Computed values

We ran r²SCAN+rVV10 on the Ag(100)/ZnSnSb$_2$(100) interface (remark: this method failed a lab check: work of separation) and found that its ideal work of separation (W$_{sep}$) is 1.08 J/m². We ran r²SCAN+rVV10 on the YNi$_2$(110)/Mo$_3$Al$_2$C(110) interface, fit 2 and found that its ideal work of separation (W$_{sep}$) is 4.22 J/m², its minimum distance across the interface d$_{min}$ is 2.28 Å and its ΔΦ (YNi$_2$ relative to Mo$_3$Al$_2$C) is -0.0393 eV. We ran r²SCAN+rVV10 on the rhombohedral GeTe(11$\bar{2}$0)/YF$_3$(010) interface and found that its ideal work of separation (W$_{sep}$) is 0.222 J/m², its minimum distance across the interface d$_{min}$ is 2.89 Å and its interface dipole Δ is 0.0971 eV. We ran r²SCAN+rVV10 on Fm-3m Au(110) on P213 ZrOS(110) (remark: this method failed a lab check: work of separation) and found that its ideal work of separation (W$_{sep}$) is 1.09 J/m². When the Na$_3$PaF$_8$(110)/CuGaS$_2$(110) interface is calculated with r²SCAN+rVV10, the ideal work of separation (W$_{sep}$) is 0.468 J/m², the minimum distance across the interface d$_{min}$ is 1.98 Å and the interface dipole Δ is -1.95 eV. We ran r²SCAN+rVV10 on P63/mmc CuScO2(11-22) on I-42d CuInS2(101) and found that its ideal work of separation (W$_{sep}$) is 1.43 J/m², its minimum distance across the interface d$_{min}$ is 2.06 Å and its interface dipole Δ is -0.903 eV. When the SrAu$_2$O$_4$(100)/ScAlN$_2$(100) [wurtzite (11-20)] interface is calculated with r²SCAN+rVV10, the ideal work of separation (W$_{sep}$) is 2.97 J/m², the minimum distance across the interface d$_{min}$ is 1.80 Å and the interface dipole Δ is -0.237 eV. We ran r²SCAN+rVV10 on Fd-3m Si(100) on P42/mnm MnO2(100) and found that its ideal work of separation (W$_{sep}$) is 3.30 J/m², its minimum distance across the interface d$_{min}$ is 1.64 Å and its interface dipole Δ is -1.83 eV. When P3121 Te(10-10) on P42/nmc ZrO2(001) is calculated with r²SCAN+rVV10, the ideal work of separation (W$_{sep}$) is 0.319 J/m², the minimum distance across the interface d$_{min}$ is 2.90 Å and the interface dipole Δ is -0.391 eV. When the NaF(001)–In(101) interface is calculated with r²SCAN+rVV10 (remark: this method failed a lab check: a work of adhesion's change between two substrates), the separation work is 0.280 J/m², the work of adhesion W$_{ad}$ (at most 2γ_metal) is 0.280 J/m² and the equilibrium contact angle is 117 °. We ran r²SCAN+rVV10 on the AlGaN$_2$(010) [wurtzite (10-10)]/Cu$_2$CdSiS$_4$(110) interface and found that its ideal work of separation (W$_{sep}$) is 0.854 J/m², its minimum distance across the interface d$_{min}$ is 1.95 Å and its interface dipole Δ is -0.400 eV. We ran r²SCAN+rVV10 on Pnma ZrPtGe(100) on Pbam Y4C5(100) and found that its ideal work of separation (W$_{sep}$) is 2.03 J/m², its minimum distance across the interface d$_{min}$ is 2.19 Å and its ΔΦ (ZrPtGe relative to Y$_4$C$_5$) is 0.178 eV. When P6/mmm LaCu2(10-11) on P63/mmc Ru(10-10) is calculated with r²SCAN+rVV10, the ideal work of separation (W$_{sep}$) is 3.68 J/m², the minimum distance across the interface d$_{min}$ is 2.45 Å and the ΔΦ (LaCu$_2$ relative to Ru) is -1.63 eV. When the CdF$_2$(111)–Ir(111) interface is calculated with r²SCAN+rVV10 (remark: this method failed a lab check: a work of adhesion's change between two substrates), the separation work is 0.880 J/m², the work of adhesion W$_{ad}$ (at most 2γ_metal) is 0.883 J/m² and the equilibrium contact angle is 134 °. When the TaSe$_3$(10$\bar{1}$)/cubic CdSe(110) interface, fit 2 is calculated with r²SCAN+rVV10 (remark: this method failed a lab check: work of separation), the ideal work of separation (W$_{sep}$) is 0.202 J/m². We ran r²SCAN+rVV10 on the CuPN$_2$(110)/Ba$_2$TiO$_4$(001) interface and found that its ideal work of separation (W$_{sep}$) is 1.37 J/m², its minimum distance across the interface d$_{min}$ is 1.60 Å and its interface dipole Δ is 3.64 eV.